Calculated properties

Crystal	Symmetry	Case	Method	Remark	Result
amorphous HfO2 with 6.7×10¹⁴ OH/cm²	-	reaction O-[C4H12NSi]* + Hf(OtBu)4 → O-Hf(OtBu)3* + [C4H12NSi]OtBu (Hf(OtBu)4 = tetrakis(tert-butoxo)hafnium) at a full inhibitor layer of bis(dimethylamino)dimethylsilane (bound by SiMe2(NMe2)2 + H* → SiC4H12N* + C2H7N; 1.7 per nm²), less one molecule per cell,, 1.19 nm² cell	r2SCAN+rVV10	not checked against measurements; one patch of a glass that a learned potential made	reaction energy before product desorption, relative to the separated reactants -0.67 eV; ΔE, separated reactants → separated products -0.01 eV
H atom transfer from adsorbed SiH3CH3 to the Si-terminated Mo3Si(110) surface, leaving SiH2CH3*	-	-	rev-vdW-DF2	-	Si-H bond length in the transition state (breaking bond) 1.82 Å; imaginary frequency of the transition state (magnitude, rigid slab) 107 cm⁻¹; net charge on the adsorbate at the saddle point (Bader partitioning) -0.63 e; zero-point energy correction to the forward activation energy -0.07 eV
freestanding Hf0.5Zr0.5O2 membrane with (111) faces and 5 cation layers, derived from the polar oIII polymorph (Pca2_1)	-	polar axis c, Hf and Zr in alternate planes, in-plane lattice relaxed, with areas as cut, bare	r2SCAN+rVV10	not checked against measurements	lower principal in-plane strain from the bulk's lattice (positive if tensile) -1.23 %; higher principal in-plane strain from the bulk's lattice (positive if tensile) -1.06 %
polar orthorhombic (Pca21) Hf0.5Zr0.5O2 with La on 3.12% of the cation sites, Sc on 3.12% of the cation sites and compensating vacancies on 1.56% of the O sites	-	stress-free, one quasi-random Hf15Zr15LaScO63 cell	r2SCAN+rVV10	-	average clamped static dielectric constant 23.4; static dielectric constant for E ∥ a (long axis), clamped cell 20.6; b-axis static k value at fixed strain 24.4; εcc(0) at fixed strain, c being the polar axis 25.2
wurtzite gallium(III) nitride	P6_3mc, No. 186	antisite gallium on the nitrogen sublattice, charge +2, spin 1, about C3v symmetry, nucleus: N with 4 Ga at 1.92 to 1.96 Å, 3.3 Å from the atom with the most spin, mean of 3 alike	HSE06 hybrid DFT	-	spin-up minus spin-down p occupation in the atom's PAW sphere 0.023 electrons
(01-12)-oriented InF3 surface	-	reaction In* + pyridine(g) → In(py)* (py = pyridine) at a top In atom (originally bonded to 6 F), 1.17 nm² cell	RPBE//r2SCAN+rVV10	not checked against measurements	ΔE_rxn for the ligand-uptake step -0.33 eV
H-capped silicon (100)-(2×1) surface, one H on each atom of the dimers	-	reaction AcOH → OAc* + H* (by O-H scission, opening one of the surface's Si-Si bonds; AcOH = acetic acid), 1.18 nm² cell	ωB97M-V//r2SCAN+rVV10	not checked against measurements	reaction energy before product desorption, relative to the separated reactants -0.91 eV
wurtzite InN	P63mc	Mo on In's site	HSE06 + a hydrogenic model with r2SCAN's band mass	an unsure finite-size correction; less sure for a partly filled d or f shell; this method missed its lab check	(3+/2+) CTL above the VBM 0.63 eV; (3+/2+) CTL below the CBM 0.05 eV; (2+/+) CTL above the VBM 0.66 eV; (2+/+) CTL below the CBM 0.02 eV; (+/0) CTL above the VBM 0.68 eV; (+/0) CTL below the CBM 0.00 eV
free-standing (-111) slab of monoclinic (P21/c) HfO2 with 6 cation layers	-	2×1 cell, bare, doped with 1 Si for Hf per 87 Å² cell, dopants in the second cation layer	LDA on r2SCAN+rVV10 geometries	not checked against measurements	solution energy with α-cristobalite consumed and monoclinic HfO2 released 1.796 eV per Si; E_vac offset change vs. undoped film (dopant-side face − far face) -0.05 eV
amorphous ternary oxide containing indium and zinc in a mole ratio of 2 to 1	-	O atom (bonded to 3 In; 1.89 Å from the defect) at an O vacancy (charge +2; the missing O was bonded to 4 In; nearest metals In at 2.0 Å, In at 2.1 Å, In at 2.3 Å, In at 2.6 Å and In at 3.4 Å)	r2SCAN meta-GGA	not checked against measurements; a learned potential made the glass; without the cell's charged background, about 0.2 eV higher per unit of positive charge; with the core hole its sign may differ	O 1s XPS binding energy shift (initial-state approximation) referenced to the mean of all O sites in the defect-free film 0.25 eV; initial-state ΔBE(O 1s) vs. the same atom without the defect 0.45 eV
gaseous MoCl4(OH)	-	name: tetrachloro(hydroxo)molybdenum	binary-encounter-Bethe (BEB) theory on Hartree-Fock orbitals with an ωB97M-V threshold	not checked against measurements; its ionization threshold is unsure; Hartree-Fock's electronic state may differ from DFT's	total EI cross section (10 eV) 0.0701 Å²; total EI cross section (12 eV) 0.383 Å²; total EI cross section (15 eV) 1.85 Å²; total EI cross section (20 eV) 5.89 Å²; total EI cross section (30 eV) 11.5 Å²; total EI cross section (50 eV) 16.3 Å²
CHOH adsorbed on Al/Sc-terminated Al3Sc(111)	-	-	RPBE//rev-vdW-DF2	the same calculation in rev-vdW-DF2 missed its lab check	formation energy E_f with respect to gaseous CH4, H2O and H2 1.87 eV